When PhSH adsorbed on amorphous SiO2 with 4.1 Si-CH3 per nm² (not dissociated, surface concentration 0.69E14 cm-2) is calculated with RPBE-D3//r2SCAN+rVV10 (remark: not checked against measurements; one small patch, and a learned potential made the glass), the E_slab+ads − E_slab − E_ads,free is -0.77 eV.

When SiF4 adsorbed on TiN(111) with a full monolayer of O at the next N lattice sites and 1/3 ML H bonded to the O (not dissociated, surface concentration 1.08E14 cm-2) is calculated with vdW-DF2 (remark: not checked against measurements; an idealized termination), the E_slab+ads − E_slab − E_ads,free is -0.49 eV.

When an isolated pair of neutral Ti and Sn atoms (lowest electronic state found, the interaction energy over the bare nuclei's repulsion) is calculated with scalar-relativistic r2SCAN (remark: not checked against measurements), the interatomic screening function at 0.25 Å separation is 0.177, the interatomic screening function at 0.3 Å separation is 0.138, the interatomic screening function at 0.35 Å separation is 0.108, the interatomic screening function at 0.4 Å separation is 0.0867, the interatomic screening function at 0.45 Å separation is 0.0706 and the interatomic screening function at 0.5 Å separation is 0.0584.

When the NH3 overlayer on tetragonal MoSi2(110) (mixed Mo/Si termination) (slab area 1.25 × 10⁻¹⁴ cm² per cell) is calculated with rev-vdW-DF2 (remark: not checked against measurements; the program warned about an electronic state), the E_ads per adsorbate at 5.6 nm⁻² (average, negative = bound) is -0.89 eV.

When tetragonal ZrIn2 (I4_1/amd, no. 141) (relaxed using the r2SCAN functional) is calculated with r2SCAN + Boltzmann transport with a constant mean free path (remark: not checked against measurements), the orbital magnetoresistance with the field perpendicular to the current (three-axis average, field × mean free path = 100 T nm) is 3.2 %, the orbital magnetoresistance with the field perpendicular to the current (three-axis average, field × mean free path = 1000 T nm) is 64 %, the three-axis-averaged longitudinal orbital magnetoresistance at Bλ = 100 T·nm is 1.3 % and the three-axis-averaged longitudinal orbital magnetoresistance at Bλ = 1000 T·nm is 28 %.

When a single Mo atom adsorbed on the Cu(100) surface at 1/4 ML C coverage is calculated with r2SCAN+rVV10 (remark: this method missed its lab check on metal adatoms; the adatom is metastable, as it's lower once it enters or rearranges the surface; the added element's arrangement is assumed), the adatom adsorption energy E_ads (gas-phase atom as zero, negative if bound) is -3.575 eV.

When tetragonal Nb4CuSi (P4/mcc, no. 124) (relaxed using the r2SCAN functional) is calculated with r2SCAN, the (ρ₀λ)_a, constant mean free path is 18.8 ×10⁻¹⁶ Ω m², the (ρ₀λ)_c, constant mean free path is 9.23 ×10⁻¹⁶ Ω m² and the constant-mean-free-path ρλ (harmonic mean over the three principal axes) is 14.0 ×10⁻¹⁶ Ω m².

When a free-standing (10-10)-cut membrane of corundum-structured Al2O3 (R-3c) comprising 12 cationic layers (Miller indices based on a 4.8 × 4.8 × 13.0 Å unit cell, relaxed in-plane lattice constants, areas taken before relaxation, unpassivated) is calculated with LDA on r2SCAN+rVV10 geometries (remark: not checked against measurements), the surface energy γ (mean of both faces) is 2.5 J/m2, the energy relative to the bulk α (corundum, R-3c) phase is 406.1 meV per cation and the unsigned vacuum potential jump ΔV_vac between opposite faces is 0.00 eV.

We ran rev-vdW-DF2 on CCHCHC(C)C/Ru(10-15) and found that its d_min(C–Ru), adsorbate C to surface Ru is 1.95 Å, its longest carbon-carbon bond length in the adsorbate is 1.49 Å and its C–H bond distance in the adsorbate is 1.10 Å.

We ran r2SCAN+rVV10 on V grown pseudomorphically on Au(111) (remark: this method missed its lab check on wetting) and found that its energy change per atom on transferring metal from its unstrained bulk to monolayer 1 (negative when it wets) is 0.99 eV, its ΔE per atom for adding monolayer 2 from unstrained bulk metal is -0.27 eV, its ΔE per atom for adding monolayer 3 from unstrained bulk metal is 0.24 eV, its formation energy of the first monolayer per unit area, from the bulk metal and the bare substrate is 2.18 J/m2, its mean adatom binding energy in the first ML, gas-phase atom reference (positive = bound) is 3.92 eV and its energy per atom to bury the first monolayer beneath the top substrate layer is -0.75 eV.

When the gas-phase dissociative electron attachment e⁻ + NiF(dmap) → Ni(dmap) + F⁻ (dmap: 1-dimethylamino-2-propoxo) is calculated with r2SCAN-D4//ωB97X-D3(BJ) (remark: not checked against measurements), the thermodynamic threshold energy at 0 K is 2.23 eV.

When the (21-30)-plane 180° domain wall of wz-Zn0.583Mg0.417O (an IDB* broken by a kink at every 2.5 cells, which steps forward by shifting these kinks along, for one random draw of 216 sites with no configurational averaging) is calculated with r2SCAN+rVV10, the Zn mean bond length (domain interior) is 1.973 Å, the Mg mean bond length (domain interior) is 1.962 Å, the mean bond length of Zn at the wall is 1.972 Å and the mean bond length of Mg at the wall is 1.960 Å.